Calculated properties

Within optB88-vdW//r2SCAN+rVV10, the reaction O-H* + InMe3 → O-InMe2* + CH4 (InMe3 = trimethylindium) at a full inhibitor layer of butanethiol (bound by BuSH + OH* → C4H9S* + H2O; 3.3 per nm²) on amorphous HfO2 surface with an OH density of 6.7 nm⁻² (lateral cell area: 1.19 nm²) (remark: not checked against measurements; one patch of a glass that a learned potential made) is found to have a transition-state energy referenced to the reactants at infinite separation of -0.29 eV, a reaction barrier from the adsorbed state of 0.69 eV, an inhibitor-induced shift in transition-state energy (inhibited minus uninhibited surface, each at its best site) of 0.45 eV, an energy of the adsorbed products relative to the separated reactants of -2.23 eV and a ΔE_rxn (separated reactants → separated products) of -2.03 eV.